* Al5PAs2Sb2 in R3m, #160: PET-MAD-S 1.6 (machine-learned potential) (remark: without LO-TO splitting) highest zone-center phonon 423 cm-1
* strontium titanium tin oxide (SrTi2SnO6) in R32, #155: SevenNet-l3i5 (machine-learned potential) (remark: without LO-TO splitting) highest zone-center phonon 767 cm-1